{"compound": "Si: silicon with 3 P added and 4 Si removed, in charge state +1, structure 30b46e", "method": "PBEsol", "energy change from the start [eV]": -0.12}